Calculated properties

Compound; Space group; Functional; Remark; min. optical phonon freq. at Γ (imag. as negative) [cm⁻¹]
Pt2Nb3Ti4; P-3m1; DFT-PBEsol; -; 94.15
Ru5Nb2Ti3; P4/mmm; DFT-PBEsol; -; 62.56
La4GeSb; P2_1/m; SevenNet-l3i5 (machine-learned potential); doubtful: it relaxed to a cell whose proportions differ from the given one's by over 8%; 33.57
TlNa2PS4; I-42m; DFT-PBEsol; -; 35.33
AlAgYLa; F-43m; DFT-PBEsol; -; 63.75
Hf2SeTe3; Pm; rVV10; -; 43.59
Sn4AuCo; P4/mmm; DFT-PBEsol; -; 61.46
Fe3Co2Ni3; P4mm; EAM (force field); -; 81.35
ZrSnS3Se; Pmn21; rVV10; -; 23.04
MgZrIrIn; F-43m; MACE-MPA-0 (machine-learned potential); -; 104.5
SrZnO2; Pna21; DFT-PBEsol; -; 58.00
Al2Pt3; P6_3/mmc; PET-OMat-S (machine-learned potential); -; -29.52